Calculated properties

Q: What does r²SCAN give for Sn₃TaS₇Se (P3m1)?
A: The N(E) within ~0.4 eV of EF is 0.182 states/eV per atom.

Task: estimate the optB88-vdW result for Pd₂Nb (Immm).
Answer: N(E) within ~0.4 eV of EF 0.642 states/eV per atom

Q: What does r²SCAN give for PtAu4 (I4/m)?
A: The N(E) within ~0.4 eV of EF is 0.327 states/eV per atom.

Task: estimate the r²SCAN result for Sb_P in NiAs-type aluminum monophosphide (1 in 18).
Answer: N(E) within ~0.4 eV of EF 0.168 states/eV per atom

Q: What does AM05 give for Sn_Cr (next to 4 Cr and 4 Ti) in MnCr₂Ti (F-43m) (1 in 16)?
A: The N(E) within ~0.4 eV of EF is 0.801 states/eV per atom.

Task: estimate the r2SCAN+SOC result for L11 CuPt (R-3m).
Answer: N(E) within ~0.4 eV of EF 0.479 states/eV per atom

Q: What does r2SCAN+SOC give for Ca_Mg in AgAuMg₂ (P4/mmm) (1 in 16)?
A: The N(E) within ~0.4 eV of EF is 0.284 states/eV per atom.

Q: What does HSE give for Va_Pt⁰ (site 3 of 4) in Sn₂AlPt₉ (P4/mmm) (24-atom cell)?
A: The N(E) within ~0.4 eV of EF is 0.356 states/eV per atom.

Task: estimate the r²SCAN result for a neutral Cr vacancy in SrCrNiP2 (I-4m2) (25-atom cell).
Answer: N(E) within ~0.4 eV of EF 0.347 states/eV per atom, near-EF spin polarization 31.30 %, total spin moment ms of the cell 4.019 μB and maximum atom-resolved spin moment 1.739 μB

Task: estimate the r²SCAN result for Pt8GaCu7 (C2/m) (middle pair).
Answer: N(E) within ~0.4 eV of EF 0.445 states/eV per atom

Q: What does vdW-DF-cx give for Ge_In in CsCl-type InRh (Pm-3m) (1 in 16)?
A: The N(E) within ~0.4 eV of EF is 0.555 states/eV per atom.

Task: estimate the GGA-PBEsol result for Sn₂Al₃RuSc₃ (P-62m).
Answer: N(E) within ~0.4 eV of EF 0.361 states/eV per atom

Q: What does HSE give for Cu_Rh in ytterbium dirhodium disilicide (I4/mmm) (1 in 10) (remark: doubtful)?
A: The N(E) within ~0.4 eV of EF is 0.360 states/eV per atom.

Task: estimate the MVS result for Cr₃Ta₁₃ (Amm2).
Answer: N(E) within ~0.4 eV of EF 1.108 states/eV per atom

Task: estimate the r²SCAN result for Au_Ni (next to 4 Fe, 4 Ni and 4 Pt) in Ni₅Pt₂Fe₂Mn (P4/mmm) (10% Au).
Answer: N(E) within ~0.4 eV of EF 0.869 states/eV per atom, near-EF spin polarization -53.39 %, total spin moment ms of the cell 27.36 μB and maximum atom-resolved spin moment 3.778 μB

Task: estimate the WC result for PbZn₃S₄ (Pm-3m).
Answer: N(E) within ~0.4 eV of EF 0.161 states/eV per atom

Task: estimate the r²SCAN result for Va_Se⁰ (next to 1 Cr, 2 Ti and 1 V) in VTiCrSe₄ (P1) (35-atom cell).
Answer: N(E) within ~0.4 eV of EF 0.429 states/eV per atom, near-EF spin polarization 73.82 %, total spin moment ms of the cell 36.99 μB and maximum atom-resolved spin moment 3.551 μB

Task: estimate the HSE result for GaZnPdSr (R3m).
Answer: N(E) within ~0.4 eV of EF 0.365 states/eV per atom

Task: estimate the GGA-PBEsol result for Zn_Pd in Cu₄Pd₃ (R-3) (8.33% Zn) (remark: doubtful: the average over energy may be far from the value at the Fermi level itself, and can even change the other way).
Answer: N(E) within ~0.4 eV of EF 0.383 states/eV per atom

Q: What does GGA-PBEsol give for a neutral N vacancy (next to 3 Hf and 3 Zr) in HfZr3Sn2N2 (P3m1) (32-atom cell)?
A: The N(E) within ~0.4 eV of EF is 0.502 states/eV per atom.

Task: estimate the DFT-LDA result for Ge_Si (6-fold site) in Ni₆ZrSi₄ (P-6m2) (25% Ge) (remark: doubtful: the average over energy may be far from the value at the Fermi level itself, and can even change the other way).
Answer: N(E) within ~0.4 eV of EF 0.510 states/eV per atom

Q: What does GGA-PBEsol give for vanadium on the Nb site in Mo₇Nb (P4/mmm) (1 in 4)?
A: The N(E) within ~0.4 eV of EF is 0.552 states/eV per atom.

Q: What does r2SCAN+rVV10 give for Mo_Te⁰ (site 2 of 4) in MoTiW₂Te₈ (P-6m2) (36-atom cell)?
A: The N(E) within ~0.4 eV of EF is 0.288 states/eV per atom.

Task: estimate the OFR2 result for GaTi₅ (P2/m).
Answer: N(E) within ~0.4 eV of EF 1.258 states/eV per atom